Calculated properties

Task: estimate the SevenNet-l3i5 (machine-learned potential) result for ordered Cd0.2Hg0.2Zn0.6Se (Imm2).
Answer: arithmetic mean of the Voigt and Reuss shear moduli 17.31 GPa, E_Hill 46.57 GPa, Hill-averaged Poisson ratio 0.345, polycrystalline longitudinal sound velocity 3.577 km s⁻¹, transverse elastic wave velocity in the polycrystal 1.739 km s⁻¹ and Debye temperature from elastic constants 195.8 K

Task: estimate the GGA-PBEsol result for KNaLiLaI6 (R3).
Answer: arithmetic mean of the Voigt and Reuss shear moduli 4.61 GPa, E_Hill 12.42 GPa, single-crystal elastic constant C11 21.33 GPa, single-crystal elastic constant C12 12.70 GPa, single-crystal elastic constant C13 9.61 GPa and single-crystal elastic constant C33 17.53 GPa